At the LAK on r2SCAN geometries level, an O atom (bonded to 1 In and 2 Ga; 3.76 Å from the defect) at an O vacancy holding one H (charge -1; as H on metal; the missing O was bonded to 1 In and 2 Ga; nearest metals Ga at 1.3 Å, Ga at 1.8 Å, In at 2.4 Å, Ga at 3.1 Å and Ga at 3.6 Å) in amorphous indium gallium oxide with an atomic In:Ga ratio of 1:5 (remark: such values missed their lab check; a learned potential made the glass; the structure isn't a minimum in HSE06; it may ionize in a larger cell; metals trap two of the electrons, and in HSE06 such forms are almost never as stable as charge +1) shows a nuclear quadrupole coupling constant C_Q of ¹⁷O of 4.22 MHz.